Computed values

At the G0W0@ωB97X-D3(BJ)//ωB97X-D3(BJ) level, gaseous TaClBr2 (name: dibromochlorotantalum) (remark: not checked against measurements; a ground state's spin is unsure) shows a binding energy of the occupied level numbered 1 from the HOMO, degenerate sets counted once of 7.5 eV, a binding energy of the occupied level numbered 2 from the HOMO, degenerate sets counted once of 8.7 eV, a binding energy of the occupied level numbered 3 from the HOMO, degenerate sets counted once of 11.0 eV, a binding energy of the occupied level numbered 4 from the HOMO, degenerate sets counted once of 11.3 eV, a binding energy of the occupied level numbered 5 from the HOMO, degenerate sets counted once of 11.7 eV and a binding energy of the occupied level numbered 6 from the HOMO, degenerate sets counted once of 11.7 eV.
At the G0W0@ωB97X-D3(BJ)//ωB97X-D3(BJ) level, gaseous SnOCl2 (name: dichlorooxotin) shows a binding energy of the occupied level numbered 1 from the HOMO, degenerate sets counted once of 10.7 eV.
According to G0W0@ωB97X-D3(BJ)//ωB97X-D3(BJ), gaseous TaCl3Br2 (name: dibromotrichlorotantalum) (remark: not checked against measurements) has a binding energy of the occupied level numbered 1 from the HOMO, degenerate sets counted once of 10.9 eV, a binding energy of the occupied level numbered 2 from the HOMO, degenerate sets counted once of 11.3 eV, a binding energy of the occupied level numbered 3 from the HOMO, degenerate sets counted once of 11.5 eV, a binding energy of the occupied level numbered 4 from the HOMO, degenerate sets counted once of 11.6 eV, a binding energy of the occupied level numbered 5 from the HOMO, degenerate sets counted once of 11.7 eV and a binding energy of the occupied level numbered 6 from the HOMO, degenerate sets counted once of 12.5 eV.
According to G0W0@ωB97X-D3(BJ)//ωB97X-D3(BJ), gaseous CoEt(CO)3 (name: tricarbonyl(ethyl)cobalt) (remark: not checked against measurements) has a binding energy of the occupied level numbered 1 from the HOMO, degenerate sets counted once of 7.8 eV, a binding energy of the occupied level numbered 2 from the HOMO, degenerate sets counted once of 8.0 eV, a binding energy of the occupied level numbered 3 from the HOMO, degenerate sets counted once of 9.0 eV, a binding energy of the occupied level numbered 4 from the HOMO, degenerate sets counted once of 9.3 eV, a binding energy of the occupied level numbered 5 from the HOMO, degenerate sets counted once of 9.3 eV and a binding energy of the occupied level numbered 6 from the HOMO, degenerate sets counted once of 12.9 eV.